Calculated properties

Q: What does DFT-r2SCAN give for a Li atom occupying a Zn lattice site (Li_Zn) in monoclinic InGaZnO₄ (P2/m) (Ga and Zn ordered in rows, charge -1, atom: Zn with 5 O at 1.96 to 2.25 Å, 3.2 Å from the defect)?
A: The ground-state partial charge on zinc from Bader analysis is 1.34 e and the Zn Bader charge variation ΔQ with respect to the perfect lattice is 0.01 e.

Task: estimate the r2SCAN on r2SCAN+rVV10 geometries result for a surface Zn atom (bonded to 4 O; 1.3 Å below the adsorbate-free surface's top heavy atom; one of 2 alike) beside reacted acetylacetone (enol) (split into C5H7O2 (on Zn) and H (on O)) on hydroxylated (0001) slab of wurtzite ZnO (bridging OH: 5.6 nm⁻²) (coverage 0.92 per nm²) (remark: the slab has an unscreened polarization field; other products may be lower).
Answer: Bader effective charge of zinc in the ground state 1.28 e, Zn Bader charge (core-hole state, incl. hole charge) 1.85 e and initial-state Zn 2p3/2 CLS range over like atoms (max − min) 0.08 eV

Task: estimate the DFT-r2SCAN result for Zn_i in amorphous Al₂SiO₅ (charge +1, mean over cells' lowest sites) (remark: a learned potential made the glass).
Answer: Bader partial charge of zinc 0.82 e and total spin moment M_tot 1 Bohr magnetons

Q: What does r2SCAN+rVV10 give for one Zn atom on free-standing graphene with a divacancy (where it lands)?
A: The Bader partial charge of zinc is 0.10 e, the Hirshfeld spin moment of Zn is 0.00 Bohr magnetons, the total spin moment M_tot is 0 Bohr magnetons and the shortest Zn-C distance is 3.16 angstrom.